Calculated properties

We ran mTASK on ordered Sn0.1Ge0.3Si0.6 (R3m) ((0001) in-plane biaxial strain of +2.4%) and found that its computed energy band gap is 0.73 eV.
We ran HISS on ordered Hg0.5Zn0.5S (I-42d) (at 4.5 GPa) and found that its computed energy band gap is 2.27 eV.
When Si4GeC3 (P-43m) ((001) in-plane biaxial strain of -0.8%) is calculated with r2SCAN, the computed energy band gap is 0.00 eV.
We ran r2SCAN on ordered Mg0.5Cd0.5S0.5Se0.5 (Pmm2) ((010) in-plane biaxial strain of +1.6%) and found that its computed energy band gap is 2.17 eV.